Computed values

crystal & space group & system & functional & remark & result \\
\hline
AgCdGaTe3 & Cm & temperature: 300 & Boltzmann equation in the hybrid HSE06 & - & average lattice thermal conductivity at 300 K from the Boltzmann transport equation (HSE06) 2.29 W/mK; κ$_{L}$ along the lowest-κ direction at 300 K (HSE06, BTE) 2.13 W/mK; κ$_{L}$,max/κ$_{L}$,min at 300 K (HSE06, BTE) 1.15; HSE06 mean relative line width of the phonon modes at 300 K from the Peierls-Boltzmann equation 2.91 %; off-diagonal share of the lattice thermal conductivity at 300 K in an HSE06 BTE calculation 2.73 % \\
CuBe$_{2}$GaSe$_{4}$ (copper beryllium gallium selenide) & I-4 & temperature: 300 & Boltzmann equation in the hybrid HSE06 & - & average lattice thermal conductivity at 300 K from the Boltzmann transport equation (HSE06) 14.36 W/mK; κ$_{L}$ along the lowest-κ direction at 300 K (HSE06, BTE) 14.33 W/mK; κ$_{L}$,max/κ$_{L}$,min at 300 K (HSE06, BTE) 1.00; mean phonon Γ/ω (HSE06, 300 K) 0.8 %; off-diagonal share of the lattice thermal conductivity at 300 K in an HSE06 BTE calculation 0.59 % \\
Y$_{3}$GaO$_{6}$ (yttrium gallium oxide) & Cmc2$_{1}$ & temperature: 300 & Boltzmann equation in the hybrid HSE06 & - & average lattice thermal conductivity at 300 K from the Boltzmann transport equation (HSE06) 4.78 W/mK; κ$_{L}$ along the lowest-κ direction at 300 K (HSE06, BTE) 3.50 W/mK; κ$_{L}$,max/κ$_{L}$,min at 300 K (HSE06, BTE) 1.76; HSE06 mean relative line width of the phonon modes at 300 K from the Peierls-Boltzmann equation 2.01 %; off-diagonal share of the lattice thermal conductivity at 300 K in an HSE06 BTE calculation 9.63 % \\
Cu$_{6}$ZnFe$_{2}$Ge$_{3}$S$_{12}$ & I-4 & temperature: 300 & Boltzmann equation in the hybrid HSE06 & without scattering by spins & average lattice thermal conductivity at 300 K from the Boltzmann transport equation (HSE06) 5.80 W/mK; κ$_{L}$ along the lowest-κ direction at 300 K (HSE06, BTE) 5.72 W/mK; κ$_{L}$,max/κ$_{L}$,min at 300 K (HSE06, BTE) 1.04 \\